When trigonal NaCsPH (space group P3m1) (at 1 GPa) is calculated with PBEsol, the lowest optical phonon at the zone centre (negative if imaginary) is 98.98 cm⁻¹, the mean electronic relative permittivity is 4.995 and the long-wavelength refractive index (mean over directions) is 2.235.
We ran PBEsol on tetragonal Rh2LaGe2 (space group I4/mmm) and found that its formation energy is -0.93 eV/atom.
When Mg3CdS4 (space group P-43m) is calculated with rSCAN, the volume is 23.2 Å³/atom.
We ran HSE06 on rhombohedral Al2In3P4Sb (space group R3m) (+4.5% biaxial strain in the (0001) plane) and found that its volume is 26.8 Å³/atom.
When tetragonal CoRuLaB2 (space group I-4m2) is calculated with r2SCAN, the lattice constant a is 3.791 Å, the lattice constant c is 10.14 Å, the density is 7.300 g/cm³ and the mean distance to the nearest neighbour is 2.273 Å.
When tetragonal In8Ta3Hf (space group I4/mmm) is calculated with PBEsol, the transverse speed of sound in a polycrystal is 1.901 km/s and the elastic Debye temperature is 228.9 K.
When Sn2PtSSe5 (space group P3m1) is calculated with r²SCAN+rVV10, the formation energy is -0.43 eV/atom.
We ran r2SCAN on trigonal Sc6O (space group P-31m) (-3% uniaxial strain along [0001]) and found that its lowest optical phonon at the zone centre (negative if imaginary) is 158.6 cm⁻¹.